Computed values

Q: What does collision-limit rate theory on r²SCAN-D4//ωB97X-D3(BJ) give for the homogeneous gas reaction in which CuI and TiCl4 swap ligands to yield CuCl and TiCl3I (remark: not checked against measurements; no saddle was found, and the real rate may be far lower; one step's saddle wasn't found in DFT)?
A: The upper-bound log₁₀[k∞(100 °C)/(cm³ molec⁻¹ s⁻¹)] is -16.4, the upper-bound log₁₀[k∞(200 °C)/(cm³ molec⁻¹ s⁻¹)] is -14.9, the upper-bound log₁₀[k∞(300 °C)/(cm³ molec⁻¹ s⁻¹)] is -13.8 and the upper-bound log₁₀[k∞(400 °C)/(cm³ molec⁻¹ s⁻¹)] is -13.1.